1. Hf4CuSi3 [Pmm2]: r2SCAN+rVV10 ρ 10.59 g/cc, E_hull (compound itself excluded from the hull) 47 meV atom⁻¹, cohesive energy per atom 6.41 eV/atom, electronic density of states at the Fermi level N(EF) 0.47 per eV per atom
2. Ba19Ga9N9 [C2/m]: r2SCAN+rVV10 ρ 5.34 g/cc, E_hull (compound itself excluded from the hull) 39 meV atom⁻¹, cohesive energy per atom 3.67 eV/atom, electronic density of states at the Fermi level N(EF) 0.25 per eV per atom
3. Zr4Sb2O11 [C2/c]: r²SCAN ρ 5.07 g/cc, E_hull (compound itself excluded from the hull) 101 meV atom⁻¹, cohesive energy per atom 6.43 eV/atom
4. Mn3O2(BO3) [Pbam]: r2SCAN+U ρ 4.57 g/cc, E_hull (compound itself excluded from the hull) 0 meV atom⁻¹
5. As4Se3 [R-3m]: r2SCAN+rVV10 ρ 5.55 g/cc, E_hull (compound itself excluded from the hull) 34 meV atom⁻¹, cohesive energy per atom 2.97 eV/atom, electronic density of states at the Fermi level N(EF) 0.02 per eV per atom
6. Hf2Al [I4/mcm]: PBEsol ρ 10.74 g/cc, E_hull (compound itself excluded from the hull) 66 meV atom⁻¹, electronic density of states at the Fermi level N(EF) 0.98 per eV per atom; vs observed: density = 10.283 g/cm³ (X-ray)
7. ZnInGaO4 [R3m]: r²SCAN ρ 6.39 g/cc, E_hull (compound itself excluded from the hull) 21 meV atom⁻¹; vs observed: ZnInGaO4 (R-3m): density = 6.1 g/cm³ (single crystal, epitaxial film, X-ray reflectivity)
8. Ca3Cu2Zn3 [Cmcm]: r²SCAN ρ 4.38 g/cc, E_hull (compound itself excluded from the hull) 10 meV atom⁻¹, cohesive energy per atom 2.53 eV/atom, electronic density of states at the Fermi level N(EF) 0.64 per eV per atom